Simulation summary

Task: estimate the r²SCAN result for Ba₂Zn(P₃O₉)₂(O₂)₅ [C2/c].
Answer: electrons per atom (filled shells, O 2p) 4.6 and band centre from the valence band top (filled shells, O 2p) -3.63 eV

Task: estimate the r²SCAN result for V₉GaGeSi [Pmm2].
Answer: states at the Fermi level 1.13 per eV per atom

Task: estimate the r2SCAN+rVV10 result for Rb₂HgSnSe₄ [I4̄2m].
Answer: formation energy -0.9 eV/atom

Task: estimate the r2SCAN+rVV10 result for Nb₂NiS₆ [C2/m].
Answer: elastic constant (C11) 40.4 GPa, elastic constant (C12) 13.7 GPa, elastic constant (C13) 20.0 GPa, elastic constant (C22) 192 GPa, elastic constant (C23) 30.5 GPa and elastic constant (C33) 177 GPa

Task: estimate the r²SCAN result for Cr₄Al₁₃Ge₄ [F4̄3m].
Answer: quadrupole coupling size (Ge) 83.8 MHz and highest NQR line (Ge) 14.0 MHz

Task: estimate the r²SCAN result for Ti8CN7 [Fm-3m].
Answer: interband ε2 (3 eV) 4.1 and interband ε2 (5 eV) 8.7

Task: estimate the r²SCAN result for Zr₅Mn [Cmmm].
Answer: nearest neighbours (Zr–Mn) 2.60 Å and nearest neighbours (Zr–Zr) 3.09 Å

Task: estimate the r2SCAN+U result for MnCr3O8 [Cmc21].
Answer: formation energy -1.9 eV/atom

Task: estimate the r²SCAN result for Zr₂FeGe [P2₁/m].
Answer: electrons per atom (filled shells, Ge 4p) 3.2 and band centre from the Fermi level (filled shells, Ge 4p) -3.01 eV

Q: What does r²SCAN give for Cr₂Pd₉Zn [P4/mmm]?
A: The volume is 15 Å³/atom.

Task: estimate the r²SCAN result for Na6OSI2 [Fm-3m].
Answer: distance to the next valence band 0.00 eV

Task: estimate the r²SCAN result for CaMg₄Rh [Pmma].
Answer: elastic constant (C11) 58.1 GPa, elastic constant (C12) 36.1 GPa, elastic constant (C13) 29.4 GPa, elastic constant (C22) 69.0 GPa, elastic constant (C23) 31.3 GPa and elastic constant (C33) 67.2 GPa